DFT results

simple cubic Sb (210), half a plane of Sb termination above Sb
functional: r²SCAN+rVV10
workfunction: 4.41 eV
experiment: Sb (rhombohedral, R-3m): work function = 4.55 eV